Calculated properties

With r2SCAN meta-GGA, we obtain for the (010) surface of MgCa5S6 in C2/m (film thickness 5.9 Å) a surface energy of 1.09 J/m2.